With HSE06, we obtain for Cu2ZnGeTe3S (Cm) a computed electronic band gap of 0.49 eV.
With HSE06, we obtain for Lu6Ge4O17 (P2/c) an enthalpy of formation of -2.88 eV per atom.
With r2SCAN, we obtain for MgNi7S16 (R-3) a net magnetic moment μ of 0.08 μB per atom.
With r2SCAN, we obtain for LiHf24Si15 (Imm2) a net magnetic moment μ of 0.00 μB per atom.
With HSE06, we obtain for BiIn17Al6O36 (P1) a computed E_g^SOC of 2.34 eV.
With PBEsol, we obtain for HfNi6Si4 (20-25) (R-3m) (spin-paired calculation) a work function Φ of 4.89 eV.
With r2SCAN, we obtain for Al15Sn8MoO32 (P1) a crystal density of 4.07 g/cm3.
With HSE06, as a correction to r²SCAN+rVV10, we obtain for Ca3Al2O6 (01-12) (R-3m) (remark: a learned potential puts a cut that couldn't be used 0.11 J/m² lower; the crystal distorts in a learned potential) an ionisation energy calculated with HSE06 of 4.68 eV and a HSE06 electron affinity of the most stable surface of -0.03 eV.